a single Ag adatom at an A step (with a square microfacet) of Pd(111) was studied in transition-state theory on PBEsol (remark: the same calculation in r2SCAN+rVV10 missed its lab check on barriers), where its rate per path of hopping on the terrace (25 °C) equals 4.3e+10 s⁻¹.
Within transition-state theory on RPBE with r²SCAN+rVV10's prefactor, one Sb adatom at the A step of Ag(111), the step with a square microfacet (remark: the same calculation in r2SCAN+rVV10 missed its lab check on barriers; only a scale, as the barrier is under 3 kT) is found to have a rate per path of hopping on the terrace (25 °C) of 1.5e+11 s⁻¹, a rate per path of hopping on the terrace (100 °C) of 2.5e+11 s⁻¹, a rate per path of hopping on the terrace (250 °C) of 4.5e+11 s⁻¹ and a rate per path of hopping on the terrace (400 °C) of 6.2e+11 s⁻¹.